DFT results

[r²SCAN] IrPdPt2 [P4/mmm, #123]: partial DOS of Ir 5d states at EF per eV and Ir atom = 1.98, partial DOS of Pd 4d states at EF per eV and Pd atom = 1.08, partial DOS of Pt 5d states at EF per eV and Pt atom = 1.25